Simulation summary

At the r2SCAN+rVV10 level, Co/Cu(100) (single adatom, 1.5% biaxial compression) (remark: not checked against measurements) shows an adatom migration barrier for hopping in the most favorable direction of 0.585 eV and a barrier for replacement of a surface-layer atom by the adatom (exchange process) of 1.077 eV.
According to PBEsol, the Cu monomer on Ru(0001) with a quarter of the first-layer atoms replaced by Mo (remark: not checked against measurements; the added element's arrangement is assumed) has an adatom migration barrier for hopping in the most favorable direction of 0.234 eV.
According to RPBE, the Cu monomer on Mo(110) with a quarter of the first-layer atoms replaced by Ni (remark: not checked against measurements; the added element's arrangement is assumed) has an adatom migration barrier for hopping in the most favorable direction of 0.387 eV.
At the RPBE level, a single W adatom on W(110) under 1.5% biaxial tensile strain (remark: not checked against measurements) shows an adatom migration barrier for hopping in the most favorable direction of 0.940 eV.